Simulation summary

We ran DD-RSH-CAM on GaAl2BN4 in I-4 (-3% biaxial strain in the (001) plane) and found that its calculated band gap is 5.2 eV.

We ran HISS+SOC on ZrTaSeTe3 in P3m1 ((0001) biaxial strain, ε = -0.5%) and found that its calculated band gap is 0.0 eV.

We ran PBE0 on HfTi2Ru3Al6 in Imm2 (remark: doubtful) and found that its calculated band gap is 1.4 eV.

We ran HSE on Nb2WSi6 in C222 and found that its calculated band gap is 0.0 eV.

We ran HSE06+D3(BJ) on C2HgN2 in I-42d and found that its calculated band gap is 6.2 eV.

We ran r²SCAN on ZrVB4 in P6/mmm (same cell size and shape as TaVB4) and found that its calculated band gap is 0.0 eV.

When Sc3Pt2Al in Immm (-3% biaxial strain parallel to (001), zero out-of-plane strain) is calculated with r2SCAN+SOC, the calculated band gap is 0.0 eV.

When ordered Cd0.5Hg0.5S in R3m is calculated with DD-r2SCANH, the calculated band gap is 1.1 eV.

We ran HSEsol+SOC on Zr2Mo3Cr in R-3m and found that its calculated band gap is 0.0 eV.

When ordered Sc0.75In0.25N in I4/mmm (pressure: 6 GPa) is calculated with HSE03, the calculated band gap is 1.3 eV.

We ran HSE06+D3(BJ) on 2H-tungsten(IV) sulfide and found that its calculated band gap is 1.6 eV. As measured, it has a band gap of 1.4 eV (2H, bulk, indirect).

When La2RhSe in R-3m is calculated with HSE, the calculated band gap is 0.0 eV.

We ran evGW0@r2SCAN on ordered MgAs0.5P3.5 in P1 and found that its calculated band gap is 1.1 eV.

When RbLi2BiBr3Cl3 in P1 ((100) biaxial strain, ε = -0.5%) is calculated with HISS, the calculated band gap is 4.8 eV.

We ran GGA-PBEsol on SrCu2In5 in C2/m and found that its calculated band gap is 0.0 eV.

When ordered AgBr0.2I0.8 in I4/mmm ((110) biaxial strain, ε = -1%) is calculated with HSE, the calculated band gap is 1.8 eV.

When LaYPd4Al2 in P-6m2 is calculated with HSE, the calculated band gap is 0.0 eV.

We ran HSE on Zn3Sn2SiP6 in C2 (on the lattice of Zn3SiGe2P6) and found that its calculated band gap is 1.7 eV.

We ran BEEF-vdW on Pt2Rh3Au4 in Fmm2 and found that its calculated band gap is 0.0 eV.

When MnCo2Sn in Fm-3m (+3% uniaxial strain along [110]) is calculated with PBEsol+DMFT, the calculated band gap is 0.0 eV.

We ran DD-PBE0 on Ba2TiSnO6 in C2/m (on the lattice of Ba2PbSnO6) and found that its calculated band gap is 3.7 eV.

When Ba2AlBiO6 in Fm-3m is calculated with HSE, the calculated band gap is 1.5 eV.

We ran HSE on rock salt zinc monoxide and found that its calculated band gap is 2.6 eV. Measurements on ZnO (hexagonal) find a band gap of 3.3 eV (4 K, direct).

We ran GW (G0W0 from r2SCAN) on ordered PbS0.2Se0.8 in R3m (same cell size and shape as Hg5SSe4) and found that its calculated band gap is 0.4 eV.

We ran r2SCANh on ScPdP in F-43m and found that its calculated band gap is 1.1 eV.

When Pb4ZnTeSe4 in I4/m is calculated with HSE, the calculated band gap is 0.7 eV.

When PbSiO4 in P-42_1m is calculated with evGW@r2SCAN, the calculated band gap is 1.4 eV.

We ran HSE on CaRhP in P-6m2 and found that its calculated band gap is 0.0 eV.

We ran GGA-PBEsol on InGa2As3 in Pmm2 and found that its calculated band gap is 0.0 eV.

We ran HSE on Cs2ThBr5I in I4mm and found that its calculated band gap is 4.7 eV.

When Fe2P-type Pd2Ge ((0001) biaxial strain, ε = -3%) is calculated with HSE, the calculated band gap is 0.0 eV.

We ran HSE on CdZnS2 in Pmn21 (on the lattice of HgZnS2) and found that its calculated band gap is 2.5 eV.